Relaxed structures from a DFT study of the etch step (*NH)2(*O)Si(OH) + HF(g) + NH3(g) → (*NH)(*O)SiF(OH) + *NH2 + NH3(g) (HF breaking the Si-N back bond, with NH3 as the proton's relay) on amorphous Si2N2O with 1.7 NH2, 3.4 OH and 3.4 NH per nm²

They can include metastable forms, forms that only their symmetry keeps from distorting, and reference structures, such as a clean host or a free molecule. Many lattices were held, and may come from another functional. Learned potentials proposed many of the starting structures, and made any amorphous part.

A slab (1 F, 28 H, 39 N, 18 O and 35 Si atoms), relaxed in r2SCAN+rVV10 with the first 43 atoms held:
121
Lattice="10.922 0 0 0.0679 10.7905 0 0 0 27.5" pbc="T T F"
H 0.708 9.594 6
H 10.115 7.177 6.79
N 0.896 10.101 6.853
H 7.609 5.787 6.981
H 4.85 7.588 7.139
H 3.106 3.447 7.18
H 0.412 4.178 7.151
H 6.426 8.573 7.28
H 3.903 5.499 7.486
H 7.761 3.693 7.649
O 9.733 1.228 7.785
H 4.053 0.94 7.923
N 7.094 8.241 7.956
Si 10.594 10.637 7.956
N 2.712 3.195 8.079
Si 4.576 6.609 8.206
Si 7.427 6.565 8.23
Si 10.137 7.73 8.165
N 9.49 9.339 8.226
N 7.232 0.273 8.261
Si 1.631 9.395 8.302
H 3.095 9.39 8.338
N 7.762 3.069 8.437
Si 1.142 3.917 8.402
H 6.286 0.528 8.525
Si 8.35 1.501 8.583
N 0.922 7.84 8.628
Si 3.59 1.934 8.909
Si 7.85 9.495 8.861
N 6.018 6.035 9.082
N 8.939 6.819 9.06
N 0.775 10.541 9.269
N 3.588 7.161 9.469
O 0.424 2.97 9.571
N 1.164 5.246 9.554
Si 1.85 6.815 9.665
O 4.874 2.335 9.835
O 2.588 1.441 10.069
Si 8.107 3.356 10.133
N 8.503 1.684 10.305
N 9.365 4.446 10.44
Si 9.002 6.091 10.548
Si 0.161 4.258 10.594
Si 1.458 0.441 10.607
N 7.659 9.652 10.609
Si 6.164 5.467 10.731
N 6.687 3.829 10.953
Si 7.767 0.533 11.249
Si 3.834 7.174 11.186
Si 5.569 2.563 11.288
O 10.34 6.608 11.285
N 2.102 7.254 11.347
O 2.453 10.035 11.267
N 7.523 6.312 11.395
O 4.795 5.888 11.5
N 0.435 1.038 11.888
N 6.258 1.095 11.94
O 4.389 8.377 12.133
Si 1.809 8.781 12.062
N 0.14 9.107 12.085
O 4.608 3.351 12.315
N 0.426 4.012 12.322
Si 7.962 9.209 12.319
Si 10.426 7.637 12.549
N 8.801 10.728 12.53
Si 10.466 10.616 12.683
Si 0.839 2.41 12.873
Si 8.004 6.419 13.041
N 8.831 7.917 12.973
N 2.457 2.221 13.334
Si 5.923 0.184 13.433
N 6.629 9.336 13.404
Si 3.687 3.361 13.616
N 8.984 5.148 13.739
Si 10.741 5.06 13.699
N 0.368 6.727 13.695
N 2.314 8.673 13.713
Si 3.991 8.977 13.655
N 4.312 10.684 13.762
O 3.168 4.808 14.113
O 10.898 2.15 14.265
N 6.899 6.464 14.325
O 10.725 10.48 14.317
Si 3.243 1.123 14.434
O 6.626 1.04 14.637
Si 6.451 8.113 14.711
O 6.697 3.755 14.827
Si 1.389 7.651 14.75
N 4.358 2.42 14.917
N 4.773 8.192 14.937
Si 7.714 5.022 14.97
N 0.586 4.567 15.161
Si 0.308 0.897 15.268
H 4.263 7.413 15.347
H 10.943 9.232 15.316
Si 6.022 2.36 15.378
N 2.004 0.689 15.526
H 0.323 3.657 15.512
Si 2.23 4.989 15.469
N 2.327 6.66 15.78
O 0.48 8.518 15.821
O 7.344 8.518 16.005
H 2.213 0.046 16.281
H 7.51 9.457 16.252
H 3.343 3.368 16.426
N 8.339 5.071 16.554
H 9.346 5.183 16.608
O 10.502 0.956 16.686
O 2.804 4.127 16.718
H 9.578 0.593 16.83
H 2.307 6.937 16.753
N 6.346 2.151 17.024
H 10.234 8.314 17.137
H 8.045 4.308 17.154
F 8.361 10.616 17.217
H 6.897 1.346 17.311
H 8.678 7.765 17.395
H 8.987 9.41 17.636
H 5.831 2.581 17.773
N 9.403 8.395 17.754
H 9.639 8.175 18.714
